DFT results

r2SCAN+rVV10 gives AgInTeSe in Cc a magnetic moment of 0.00 μB/atom.
r2SCAN gives In3GeO6 in R-3 a shear modulus of 59 GPa and a Young's modulus of 158 GPa.
r2SCAN+D4 gives the Ta3SiTe6(010) surface in Pnma a work function of 4.76 eV.
HSE06 gives PbTi2O6 in C2/m a theoretical band gap of 2.27 eV.